compound	system	method	remark	result
amorphous InGaZnO₄ cooled from the melt at 3 K/ps	O atom (bonded to 1 In, 1 Ga and 1 Zn; 2.67 Å from the defect) at interstitial H (charge +1; as a hydroxyl; nearest metals Zn at 2.3 Å, Ga at 2.4 Å, In at 2.5 Å, In at 2.8 Å and Zn at 3.0 Å)	r2SCAN	such values missed their lab check; a learned potential made the glass; includes a lasting rearrangement of the glass; the sign means little, as η is near 1	nuclear quadrupole coupling constant C_Q of ¹⁷O 3.82 MHz; η (EFG) 0.99
native copper oxide modeled as Cu₂O(100) with 5.6 bridging OH nm⁻²	full inhibitor layer of butylphosphonic acid (bound by BuPO3H2 + OH* → PC4H10O3* + H2O), surface cell area 1.43 nm², 5.6 molecules nm⁻²	optB88-vdW//r²SCAN+rVV10	r2SCAN+rVV10 missed its lab check on layers' densities and losses	mean reaction energy, ΔE_rxn, per molecule -1.18 eV; reaction energy for returning the most weakly bound molecule to the layer -1.26 eV